Computed values

Crystal	Symmetry	Case	Functional	Result
alpha-Al2O3	R-3c	Se(O) defect, neutral	PBEsol	d(Se–Al) for the 2 closest Al atoms 2.15 Å; k_stretch(Se–Al) for the 2 nearest Al atoms 17.7 eV/Å²; interatomic distance r(Se–Al) to the 3rd through 4th closest Al atoms 2.25 Å; radial force constant per pair for the 3rd to 4th shortest Se–Al distances 11.9 eV/Å²
cubic AlAs	-	Se(As) defect, charge +1	HSE06	d(Se–Al) for the 4 closest Al atoms 2.55 Å; k_stretch(Se–Al) for the 4 nearest Al atoms 2.9 eV/Å²